When Ba2AgAsTe [P63/mmc] (temperature: 300, bands: hse06, carriers: holes, doping: 19) is calculated with phonons at Γ and the response to a field (r2SCAN+rVV10), the static permittivity, as AMSET was given it is 16.0 and the polar phonon's effective energy is 18 meV.

When scheelite-type PWO [#88] (temperature: 900, bands: hse06, carriers: electrons, doping: 19) is calculated with phonons at Γ and the response to a field (r2SCAN+U), the static permittivity, as AMSET was given it is 23.8 and the polar phonon's effective energy is 31 meV.